First-principles data

Compound; Symmetry; Theory; Result
NbFeCoGa; F-43m; r2SCAN meta-GGA; "Fe–Ga nearest-neighbor distance 2.58 angstrom; Nb–Co nearest-neighbor distance 2.58 angstrom; Nb–Fe nearest-neighbor distance 2.58 angstrom"
calcium pyroarsenate (Ca2As2O7); P-1; r2SCAN meta-GGA; "As–O nearest-neighbor distance 1.66 angstrom; Ca–O nearest-neighbor distance 2.30 angstrom"
LaPtCuSn2; P2_1/m; r2SCAN meta-GGA; "Cu–Sn nearest-neighbor distance 2.60 angstrom; Pt–Sn nearest-neighbor distance 2.65 angstrom; La–Cu nearest-neighbor distance 3.28 angstrom"
CsTcO4; Pnma; r2SCAN meta-GGA; "Tc–O nearest-neighbor distance 1.71 angstrom; Cs–O nearest-neighbor distance 3.12 angstrom"
HfAu3; I4/mmm; r2SCAN meta-GGA; "Au–Au nearest-neighbor distance 2.90 angstrom; Hf–Au nearest-neighbor distance 2.90 angstrom"
C11H12FIN4O3; P1; r²SCAN+rVV10; "C–O nearest-neighbor distance 1.42 angstrom; C–I nearest-neighbor distance 2.07 angstrom"
K7OI4; C2/m; r²SCAN+rVV10; "K–O nearest-neighbor distance 2.55 angstrom; K–I nearest-neighbor distance 3.44 angstrom"
In2TaNb2S6; R32; r²SCAN+rVV10; "Nb–S nearest-neighbor distance 2.48 angstrom; Ta–S nearest-neighbor distance 2.48 angstrom; In–S nearest-neighbor distance 2.85 angstrom"
CuCdBr4; P2_1/c; r²SCAN+U+rVV10; "Cu–Br nearest-neighbor distance 2.46 angstrom; Cd–Br nearest-neighbor distance 2.72 angstrom"
Ra3Cm2MoO9; P-3m1; r2SCAN meta-GGA; "Mo–O nearest-neighbor distance 1.93 angstrom; minimum Cm–O interatomic distance 2.22 angstrom; Ra–O nearest-neighbor distance 3.04 angstrom"
Pb2MnPuO6; C2/m; r²SCAN+U; "Pu–O nearest-neighbor distance 1.90 angstrom; Mn–O nearest-neighbor distance 1.94 angstrom; Pb–O nearest-neighbor distance 2.44 angstrom"
CrSiPO; P4/nmm; r2SCAN meta-GGA; "Cr–O nearest-neighbor distance 2.03 angstrom; Si–P nearest-neighbor distance 2.33 angstrom"
Rb6HBr3F2; C2/m; r²SCAN+rVV10; "Rb–F nearest-neighbor distance 2.90 angstrom; Rb–H nearest-neighbor distance 2.99 angstrom; Rb–Br nearest-neighbor distance 3.30 angstrom"
BaAuZn2; Cmcm; r2SCAN meta-GGA; "Au–Zn nearest-neighbor distance 2.66 angstrom; Ba–Au nearest-neighbor distance 3.23 angstrom"
K2CeCuF8; P-1; r2SCAN meta-GGA; "Cu–F nearest-neighbor distance 1.84 angstrom; Ce–F nearest-neighbor distance 2.13 angstrom; K–F nearest-neighbor distance 2.56 angstrom"
CuC2O4·3H2O; Pcca; r²SCAN+rVV10; "H–O nearest-neighbor distance 0.97 angstrom; C–O nearest-neighbor distance 1.25 angstrom; Cu–O nearest-neighbor distance 1.94 angstrom"